compound  system  functional  Si-F distance at the transition state (a bond that the reaction forms) [Å]  N-H distance at the transition state (a bond that the reaction forms) [Å]  scissile F–H bond length in the transition structure [angstrom]  Si-N distance at the TS (shorter of the two bonds cleaved) [angstrom]  transition-state Si-N bond length, longer of the two bonds broken [angstrom]  lower limit of the transition-state imaginary vibrational frequency [cm^-1]
β-Si3N4(10-10) with a mixed termination of 4.5 NH2 nm⁻² and 4.5 NH nm⁻²  etch step (*N)SiF3 + HF(g) → *NH + SiF4(g) (HF breaking the last Si-N back bond; once the site has reacted with 2 HF; the site also has a dative bond to *NH2), 1.32 nm² supercell  r²SCAN+rVV10  2.05  1.62  1.02  1.90  2.00  443